{"compound": "HgCd2Te3", "space_group": "#8", "system": "on the lattice of HgZn2Te3", "method": "DFT-HSE06", "calculated E_g [eV]": 1.49}